Simulation summary

formula & space group & theory & remark & net magnetic moment [μB per atom] \\
\hline
Hg$_{6}$Cs$_{2}$S$_{7}$ & P4$_{2}$nm & HSEsol & - & 0.00 \\
Fe$_{3}$Li$_{3}$SbO$_{8}$ & C2/m & r2SCAN+U & - & 0.00 \\
rubidium calcium tantalate & Amm2 & r²SCAN & - & 0.00 \\
tetragonal ordered RbTa$_{0.5}$Nb$_{0.5}$O$_{3}$ & P4mm & r²SCAN & - & 0.00 \\
ZnB2Se4 & I-4, no. 82 & r2SCANh & - & 0.00 \\
Be$_{8}$Co$_{17}$Nb$_{4}$Si$_{11}$ & R3m & r²SCAN & - & 0.00 \\
CuDyRb$_{2}$Se$_{3}$ & R$\bar{3}$m & GGA-PBEsol & 4f moments left out & 0.00 \\
chromium orthoniobate & Cmmm & r2SCAN+U+rVV10 & - & 0.00 \\
OsAlCa$_{2}$O$_{6}$ & P2$_{1}$/c & r²SCAN & - & 0.00 \\
NpKO$_{4}$ & P4/nmm & r²SCAN & - & 0.00 \\
Mo$_{2}$Fe$_{2}$MgO$_{8}$Cl$_{2}$ & C2/m & r2SCAN+U & - & 0.00 \\
Zr2Ti7O9 & P-62m & GGA-PBE & - & 0.00 \\